Simulation summary

Task: estimate the r2SCAN+U, with HSE06's ε∞ result for MnSc₂O₄ (Fd-3m, #227).
Answer: static dielectric constant 15

Task: estimate the r2SCANh result for Mg₁₅ZnW₈O₄₀ (Cm, #8).
Answer: magnetization M 0.0 μB per atom

Q: What does G0W0 from r2SCAN (with r2SCAN's spin-orbit coupling added) give for BaS₂ (C2/c, #15)?
A: The computed lowest direct energy gap at the G0W0 level including spin–orbit interaction is 3.54 eV and the computed G₀W₀+SOC gap difference Eg(direct) − Eg(fundamental) is 0.02 eV.

Q: What does an optimally tuned hybrid (PBE-based, with a spin-orbit correction) give for As₂TeSe₂ (C2/m, #12)?
A: The excess of the minimum direct energy gap over Eg as predicted by the optimally tuned hybrid is 0.11 eV.

Task: estimate the DFT-r2SCAN result for SmNi₂Sn₂ (P4/nmm, #129).
Answer: enthalpy of formation -0.5 eV per atom

Task: estimate the DFT-r2SCAN result for interstitial S in In2AlN3 (Cmc21).
Answer: binding energy (BE) of one additional S atom -3.45 eV, volume change on inserting one S atom 19.8 Å³ and S-induced change in net cell magnetic moment (one atom added) 0.00 μB

Task: estimate the DFT-r2SCAN result for the (131) facet of Sc₆GeS₃ (C2/m, #12).
Answer: vacuum work function 3.4 eV

Task: estimate the r2SCAN+rVV10 result for Sr₈YMn₁₅Sb₁₆ (Cm, #8).
Answer: B0 46 GPa

Q: What does DFT-r2SCAN give for Mg₂Zn₃SeS₄ (Imm2, #44)?
A: The ε∞ (r2SCAN) is 4.85.

Task: estimate the HSE06, as a correction to r2SCAN+rVV10 result for the (100) facet of Na₂SnSe₃ (P2₁/c, #14).
Answer: ionisation energy (IE) of the most stable crystal face calculated with HSE06 5.10 eV and HSE06 electron affinity 2.72 eV

Q: What does DFT-r2SCAN give for a neutral O-site vacancy in GdInO₃ (P6₃cm, #185) (O-rich)?
A: The defect formation enthalpy ΔHf is 4.0 eV.

Task: estimate the DFT-HSE06 result for La3BO3N2 (Pnma).
Answer: computed band gap Eg 2.1 eV

Task: estimate the DFT-r2SCAN result for CuCd₂GaTe₄ (I-4, #82).
Answer: B0 47 GPa

Q: What does DFT-r2SCAN give for the (10-14) facet of Fe₂Co₃Ge (P-3m1, #164)?
A: The energy of oxygen adsorption with the regularized-restored SCAN (r²SCAN) functional is -0.869 eV.

Task: estimate the DFT-r2SCAN result for CaB4 (P4/mbm).
Answer: average volume per atom 10 A^3/atom

Q: What does r2SCAN+rVV10 give for Pt₂CdSb (Fm-3m, #225)?
A: The magnetization M is 0.0 μB per atom.

Q: What does HSEsol give for FeGa₂F₉ (P-3m1, #164)?
A: The enthalpy of formation is -2.8 eV per atom.

Task: estimate the DFT-r2SCAN result for Sr₄Co₃O₁₀ (P2₁/c, #14) (remark: the magnetic order is undecided).
Answer: magnetization M 0.2 μB per atom

Task: estimate the the study of doping limits (r2SCAN, against HSE06's band edges) result for Cd₄ZnO₅ (R3m, #160).
Answer: n-type doping limit below the conduction band minimum -2.12 eV, p-type Fermi level limit above Ev 0.78 eV and lower of the two doping limits, each measured into the gap from its band edge -2.12 eV

Q: What does r2SCAN+rVV10 give for Hg₈Cd₇IrTe₈Se₈ (P1, #1)?
A: The enthalpy of formation is -0.3 eV per atom.

Task: estimate the DFT-r2SCAN result for La₂MgRuO₆ (P2₁/c, #14).
Answer: site magnetic moment (max.) 1.15 μB, volume magnetization μ0M 0.19 T and energetic preference for ferromagnetism over the lowest-lying alternative ordering 5 meV per magnetic atom

Task: estimate the DFT-r2SCAN result for a neutral O vacancy in Cu3Mo2O9 (P-1) (O-rich).
Answer: defect formation enthalpy ΔHf 2.4 eV

Q: What does DFT-HSE06 give for CaBiO₃ (P2₁/c, #14)?
A: The computed band gap Eg is 1.8 eV.

Q: What does DFT-r2SCAN give for a neutral Al vacancy in Nb2AlC MAX phase (P63/mmc) (Al-rich)?
A: The defect formation enthalpy ΔHf is 3.2 eV.

Q: What does a fit to the RPA's screening (on r2SCAN's bands) give for Bi2SeS2 (R-3m)?
A: The range-separation parameter μ is 1.20 Å⁻¹.

Task: estimate the HSE06+D3 result for Zn₂C₈O₈N₁₂H₂₀ICl₃ (P1, #1).
Answer: computed band gap Eg 5.3 eV

Task: estimate the GW (G0W0 from r2SCAN) result for Zn₃SeS₂ (P3m1, #156) (start: r²SCAN).
Answer: computed band gap Eg 3.1 eV

Q: What does HSE06 (on a learned potential's structures, which DFT didn't relax again where its forces were small, with any size correction from that potential's own relaxations, and in HSE06's lattice) give for Ti2VO6 (P42/mnm) (remark: here with no correction for the supercell's size)?
A: The O vacancy migration barrier along the lowest-energy path (HSE06) is 1.20 eV.

Task: estimate the r2SCAN+rVV10 result for wurtzite InSb.
Answer: enthalpy of formation -0.2 eV per atom
As measured, InSb (cubic, F-43m) has a formation enthalpy of -30.5 kJ/mol (298 K).

Task: estimate the DFT-r2SCAN result for the (012) facet of FeCo₃B₄ (Pm, #6).
Answer: energy of oxygen adsorption with the regularized-restored SCAN (r²SCAN) functional -0.759 eV

Q: What does DFT-r2SCAN give for V₁₈Cr₁₈Ge₁₈C₁₇ (P-3m1, #164) (no spin)?
A: The computed band gap Eg is 0.0 eV.

Q: What does DFT-r2SCAN give for Sr₄CaO₅ (I4/m, #87)?
A: The ε∞ (r2SCAN) is 3.52.